Simulation summary

Within r²SCAN, tetragonal ReIr4 in I4/m is found to have a cell parameter a of 6.089 Å, a c of 3.849 Å, a density of 22.23 g/cm^3, an average nearest-neighbour interatomic distance of 2.678 Å and an average distance from Re to its 12 nearest neighbors of 2.710 Å.